Simulation summary

When interstitial Si in zinc-blende GaP (F-43m) (in the lowest form on its migration path) is calculated with PBEsol (remark: a rival form or path lies close; not checked against measurements), the relaxation volume of the defect with charge +2, electron chemical potential at the VBM is 21.8 Å^3 and the trace of the relaxation volume tensor for q = +2, EF at the CBM is 15.0 Å^3.
We ran r2SCAN+rVV10 on rescaled r2SCAN geometries on the Cl–vacancy complex in Mo (Im-3m, no. 229) (Cl coordinated by 9 Mo) (remark: not checked against measurements) and found that its Eb of interstitial Cl to the vacancy (no ZPE, Eb > 0 for attraction) is 6.28 eV and its zero-point-corrected vacancy binding energy E_bind of interstitial Cl (ZPE from r2SCAN, positive when binding is favorable) is 6.32 eV.
We ran HSE06 on V_Si near the fully strained Si0.75Ge0.25/Si(001) heterointerface (3.4 Å into Si from interface 1, 4-fold Si-coordinated site) (remark: one site in one model; a nearby site is lower; a lower state of another sort isn't counted; this method missed its lab check) and found that its Hubbard U of the defect level, U_eff, with q = +1 as the middle charge state is 0.06 eV, its Hubbard U of the defect level, U_eff, with q = 0 as the middle charge state is 0.57 eV and its Hubbard U of the defect level, U_eff, with q = -1 as the middle charge state is 0.14 eV.
We ran RPBE ΔSCF on r2SCAN+rVV10 geometries on an N atom (bonded to 3 Rh of the surface) of reacted NF3 (split into N (on Rh) and 3 × F (on Rh)) on clean Rh(111) surface (adsorbed at an areal density of 1.01/nm²) (remark: not checked against measurements; other products may be lower) and found that its N 1s binding energy shift relative to N bonded to 3 F in gas-phase NF3, with the work function of the adsorbate-free surface added is -11.48 eV.
When a surface Co atom (bonded to 9 Co, and to Ga of the adsorbate; level with the adsorbate-free surface's top heavy atom; one of 3 alike) beside reacted GaMe3 (split into CH3Ga (on Co) and 2 × CH3 (on Co)) on clean Co(0001) surface (adsorbed at an areal density of 1.19/nm²) is calculated with PBEsol ΔSCF on r2SCAN+rVV10 geometries (remark: its lab check passed, but had no case like this; its calibration, in a metal, may not carry over; other products may be lower; about the mean of a spin-split line), the Fermi-referenced Co 2p3/2 XPS binding energy calibrated to a single measured peak is 778.20 eV.
We ran r2SCAN+rVV10 on a free-standing α-Al2O3(11-20) slab (corundum, R-3c) with 6 cation layers (indices based on a 4.8 × 4.8 × 13.0 Å unit cell, F substituted for 2 O per 36 Å² on each face, 2 F per O removed) (remark: the same calculation in HSE06 missed its lab check; the k-mesh can miss a band edge) and found that its ionisation energy from the bulk band edge (mean of both faces) is 9.64 eV.
When MoCl4 + N2H4 → Mo(NH2NH)Cl3 + HCl (gas-phase protonolysis) is calculated with ωB97M-V//ωB97X-D3(BJ) (remark: this method missed its lab check on activation energies; the saddle lies below the separated products), the enthalpy of activation at 298 K (triplet pathway, from separated reactants) is -29.0 kJ mol⁻¹.
We ran CCSD(T)//ωB97X-D3(BJ) on the gas-phase dissociative ionization e⁻ + RhMe(CO)3 → RhMe(CO)2 + CO⁺ + 2 e⁻ (remark: not checked against measurements) and found that its Eth (thermochemical, 0 K) is 15.49 eV.
We ran r2SCAN+rVV10 on rev-vdW-DF2 geometries on an ordered monolayer of the carboxylic acid C9H18O2 (R-COOH → RCOO* + H*, R = octyl, H* on a surface anion) on bare monoclinic HfO2(-111) (4.58 molecules per nm², 2 per cell) (remark: this kind of calculation missed its lab check; such changes were mostly too negative) and found that its surface-dipole contribution to the work function change on coating (vacuum-level step, no band bending) is -1.54 eV.
We ran HSE06 on r2SCAN geometries on an In atom (with a share of the trapped electrons; neighbours O at 2.09, 2.18, 2.19 and 2.43 Å; nearest metal Zn at 2.64 Å; 1.78 Å from the defect) at an O vacancy holding one H (charge -1; as H on metal; the missing O was bonded to 2 In, 1 Ga and 1 Zn; nearest metals Zn at 1.8 Å, In at 1.8 Å, Zn at 2.5 Å, In at 2.7 Å and In at 3.5 Å) in amorphous In-Ga-Zn oxide (In:Ga:Zn = 4:1:1) (remark: such values missed their lab check, which had only other elements; a learned potential made the glass; it may ionize in a larger cell; metals trap two of the electrons, and in HSE06 such forms are almost never as stable as charge +1) and found that its ¹¹⁵In C_Q is -274 MHz and its quadrupolar asymmetry is 0.72.
We ran PBEsol on Zr-doped o-HfO2 (Pca2₁) at 25% of the cation sites, with the dopants layered in successive adjacent cation planes perpendicular to a (mechanically free, Hf24Zr8O64 cell, homogeneous polarization reversal along the pathway through the tetragonal polymorph) (remark: not checked against measurements) and found that its activation barrier for ferroelectric switching is 68.9 meV per formula unit, its E_reversed − E_initial (dopants fixed in place) is 0.0 meV per formula unit and its Ps along c (ΔP/2) is 54.5 μC/cm².
When CsCl-type LiAg (Pm-3m) is calculated with PBEsol + Boltzmann transport with electron-phonon scattering (remark: the same calculation in r2SCAN missed its lab check), the ρph(295 K) is 7.14 μΩ·cm and the electron mean free path λ at 295 K, from the ρλ product and the phonon-limited resistivity is 13.1 nm.